Simulation summary

cubic tin disulfide (SnS2) (Fd-3m, No. 227), -0.8% uniaxial strain along [111] by DFT-PBE -> computed band gap 1.1 eV [measured: unstrained SnS2 (hexagonal, P-3m1): band gap = 2.3 eV]
monoclinic ordered Sn0.5Si0.5O2 (P21, No. 4) by MACE-MPA-0+D3(BJ) (machine-learned potential) -> energy of formation -2.3 eV per atom
trigonal Sc5TiN6 (P-3m1, No. 164) by DFT-PBEsol -> volume 11 Å³ per atom
InSbSTe2, isolated sheet by DFT-PBE -> energy of formation -0.2 eV per atom
gallium telluride (GaTe), isolated sheet, -2% biaxial strain in its plane by r2SCAN+rVV10 -> mean electron mass 0.28 electron masses
orthorhombic In2Ga3P2As3 (Imm2, No. 44), -4.5% uniaxial strain along [001] by DFT-PBEsol -> volume 23 Å³ per atom
orthorhombic VTa2NbO8 (Cmmm, No. 65) by CHGNet 0.3.0 (machine-learned potential) (remark: without LO-TO splitting) -> top optical phonon 600 cm⁻¹
half-Heusler YNiBi, +3% biaxial strain in the (001) plane by revPBE -> volume 24 Å³ per atom
trigonal Ag2Ga2SSe3 (P3m1, No. 156) by PBE+D3(BJ) -> volume 23 Å³ per atom
Na2O (Pn-3m) by vdW-DF-C09 (remark: without LO-TO splitting) -> top optical phonon 436 cm⁻¹
AgPd2Sn (F-43m) by PET-OMAD-S (machine-learned potential) -> volume 16 Å³ per atom
IrCo3Si4 (R3) by MACE-MPA-0 (machine-learned potential) -> lowest optical phonon at the zone centre (negative if imaginary) 122.8 cm⁻¹
cubic BaSrZrNbO6 (F-43m, No. 216), -0.8% biaxial strain in the (110) plane by DFT-PBEsol -> density of states within about 0.2 eV of the Fermi level 0.200 states/eV per atom, energy relative to the unstrained cell 1.869 meV/atom, mean in-plane stress, positive in tension -2.591 GPa
monoclinic Ta3S4 (C2/m, No. 12), +2% uniaxial strain along [100], other dimensions held by PET-OMat-S (machine-learned potential) -> energy relative to the unstrained cell 3.798 meV/atom, uniaxial stress, positive in tension 3.369 GPa
tetragonal Sr4Ti2MnO10 (I4/mmm, No. 139) by PBE+U -> volume 13 Å³ per atom
hexagonal MgBi (P-6m2, No. 187), -2% biaxial strain in the (0001) plane by DFT (LDA) -> computed band gap 0.0 eV